Calculated properties

MgSc2ZrO6 (Ibca)
functional: HSE06
calculated electronic band gap: 5.89 eV

scandium gallium oxide Sc$_3$GaO$_4$ (R$\bar{3}$, No. 148)
functional: r2SCAN
E$_f$: -3.19 eV per atom

HfSiF8 (P-421m)
functional: r2SCAN+rVV10
E$_f$: -3.60 eV per atom

MnRuO$_3$(SO$_4$) (P$\bar{1}$, No. 2)
functional: r2SCAN+U+rVV10
remark: the magnetic order is undecided
largest atomic magnetic moment: 2.78 μ_B
saturation magnetic polarisation J$_s$: 0.22 T
modulus of the electron spin polarization P(E$_F$): 100 %

Tl3SnV4O16 (Pmm2)
functional: r2SCAN
E$_f$: -1.82 eV per atom

InSbSiSe$_5$ (P2$_1$/c, No. 14)
functional: r2SCAN+rVV10
calculated electronic band gap: 1.94 eV

Sc2Ge2TeF13 (P-1)
functional: GW (G0W0@HSE06)
calculated electronic band gap: 0.89 eV

iron boride Fe$_9$B (P6$_3$/mmc, No. 194)
functional: r2SCAN
volume: 11.0 Å³ per atom

LuTaRu$_4$Sn$_2$ intermetallic (R$\bar{3}$m, No. 166), (01$\bar{1}$8) surface plane
functional: r2SCAN
surface energy: 2.05 J/m^2

calcite-type ScBO3 (R-3c)
functional: derived from r2SCAN and from AFQMC on cohesion (with the RPA's size correction)
E$_{coh}$/V (AFQMC): 0.696 eV/Å³

Mg$_3$W$_5$Ag$_2$ intermetallic (Imma, No. 74)
functional: r2SCAN
E$_f$: -0.02 eV per atom

Zr$_3$TaW$_2$TcNiC$_4$ (P4mm, No. 99)
functional: PBEsol
bulk elastic modulus: 268 GPa

scandium indium oxide ScIn$_3$O$_3$ (P31m, No. 157)
functional: r2SCAN
density: 6.13 g/cm^3
energy relative to competing phases: 114 meV/atom
E$_{coh}$: 4.75 eV per atom
DOS(E$_F$): 0.17 per eV per atom

Ni$_4$O$_3$(OH)$_2$ (P$\bar{3}$m1, No. 164)
functional: r2SCAN+U+rVV10
modulus of rigidity (G): 72 GPa
Young's modulus E: 182 GPa

YFeGeSi (Cmcm, No. 63)
functional: r2SCAN
modulus of rigidity (G): 60 GPa
Young's modulus E: 151 GPa

Ba$_3$SeO$_6$ (R$\bar{3}$, No. 148)
functional: diffusion Monte Carlo on cohesion (with LDA's fixed nodes, against r2SCAN)
DMC correction to the cohesive energy: -0.13 eV per atom

cobalt tantalum sulfide CoTaS$_4$ (Cm, No. 8)
functional: r2SCAN+rVV10
density: 5.55 g/cm^3
E$_{coh}$: 5.10 eV per atom

Cd$_2$Ta$_2$O$_7$ (cadmium pyrotantalate) (Fd$\bar{3}$m, No. 227), (211) surface plane
functional: r2SCAN
surface energy: 1.80 J/m^2

Sr$_2$GeO$_3$ (P6$_3$cm, No. 185)
functional: r2SCAN
net magnetization: 0.00 μB per atom

sodium silver oxide NaAgO$_2$ (P2$_1$/c, No. 14)
functional: r2SCAN
density: 5.23 g/cm^3
E$_{coh}$: 3.17 eV per atom

titanium manganese gallium carbide Ti$_2$Mn$_2$GaC$_3$ (P6$_3$/mmc, No. 194)
functional: r2SCAN
volume: 10.8 Å³ per atom

MgSi2CN2 (Cc)
functional: r2SCAN
bulk elastic modulus: 202 GPa

LuRu intermetallic (Pm$\bar{3}$m, No. 221), (221) surface plane
functional: r2SCAN
WF: 3.78 eV

Fe$_5$Pt intermetallic (P$\bar{3}$m1, No. 164)
functional: r2SCAN
E$_f$: -0.16 eV per atom